Calculated properties

Formula; Space group; System; Functional; Result
ZrGe; P63/mmc, No. 194; (10-10)-oriented surface, 6.6 Å thick layer; GGA-PBE; "mean distance to the nearest neighbour 2.721 Å; distance between the film's outermost nuclei 5.171 Å; shortest distance between two atoms 2.715 Å"
Ca2VN3; C2/c; (001) surface, 11.5 Å film; GGA-PBEsol; "mean distance to the nearest neighbour 1.965 Å; distance between the film's outermost nuclei 10.47 Å; shortest distance between two atoms 1.704 Å"
HfNb2CN2; Immm, No. 71; (001)-oriented surface, 18.8 Å thick layer; GGA-PBEsol; "mean distance to the nearest neighbour 2.167 Å; distance between the film's outermost nuclei 17.16 Å; shortest distance between two atoms 2.065 Å"
Cs2PtC2; P-3m1; (11-20) surface, 5.6 Å film; GGA-PBEsol; "mean distance to the nearest neighbour 2.128 Å; distance between the film's outermost nuclei 3.651 Å; shortest distance between two atoms 1.276 Å"
NbVC; P3m1, No. 156; (11-20)-oriented surface, 6.0 Å thick layer; GGA-PBEsol; "mean distance to the nearest neighbour 2.004 Å; distance between the film's outermost nuclei 4.458 Å; shortest distance between two atoms 1.918 Å"
Na2BiSbO4; C2, No. 5; (100)-oriented surface, 5.9 Å thick layer; GGA-PBE; "mean distance to the nearest neighbour 2.106 Å; distance between the film's outermost nuclei 4.833 Å; shortest distance between two atoms 1.990 Å"
NaCrSSe; R3m, No. 160; (11-20)-oriented surface, 5.5 Å thick layer; GGA-PBE; "mean distance to the nearest neighbour 2.486 Å; distance between the film's outermost nuclei 4.189 Å; shortest distance between two atoms 2.287 Å"
NaLiAl2O4; C2/m, No. 12; (010)-oriented surface, 4.3 Å thick layer; GGA-PBEsol; "mean distance to the nearest neighbour 1.901 Å; distance between the film's outermost nuclei 3.555 Å; shortest distance between two atoms 1.743 Å"
AgAlCl4; C2/m; sheet, 2 layers; PBE+D3(BJ); "mean distance to the nearest neighbour 2.388 Å; height between the outermost atoms 8.437 Å; mean spacing of the layers 5.680 Å"
TiNiGe2; Pmn21; (100) surface, 7.7 Å film; r²SCAN; "mean distance to the nearest neighbour 2.456 Å; distance between the film's outermost nuclei 6.126 Å; shortest distance between two atoms 2.335 Å"
TaNb2CN2; Immm, No. 71; (001)-oriented surface, 9.4 Å thick layer; GGA-PBEsol; "mean distance to the nearest neighbour 2.122 Å; distance between the film's outermost nuclei 7.702 Å; shortest distance between two atoms 2.064 Å"
Y2GeI2; R-3m, No. 166; 2D sheet, 1 layer thick; PBE+D3(BJ); "mean distance to the nearest neighbour 2.981 Å; height between the outermost atoms 7.113 Å; lattice constant a 4.189 Å"